Simulation summary

[optB88-vdW] CrB-type NbB in Cmcm, (100) surface, 6.6 Å film (remark: doubtful: it includes the strain energy of another functional's geometry): E_surf = 3.88 J/m²
[optB88-vdW] Pd3S2 in #155, (10-11) face, thickness t = 8.7 Å: density of states within about 0.2 eV of the Fermi energy = 0.457 states/eV per atom
[r²SCAN+rVV10+SOC] La3ZnIn2 in #123, (110) face, thickness t = 10.6 Å: calculated band-gap energy = 0.00 eV
[r2SCAN meta-GGA] Fr2AsCl5 in I4mm, neutral Cl vacancy (site 1 of 2), 32-atom cell, from the pure elements: formation energy = 2.10 eV
[r2SCAN meta-GGA] Ru4FeAl5 in #123 (remark: doubtful; without LO-TO splitting): ω_max(Γ) = 361 cm⁻¹
[r²SCAN+D3(BJ)] LuOCl in #12: calculated band-gap energy = 4.97 eV
[HSE06 hybrid DFT] InGa3Al2N6 in #21, neutral H at an interstitial site (H_i), 24-atom host supercell: calculated width of the largest electronic gap close to EF = 2.732 eV, calculated E_gap (HOMO-LUMO) = 0.000 eV
[HSE12] ordered Ba1.5Sr0.5SnO4 in #38: calculated band-gap energy = 4.95 eV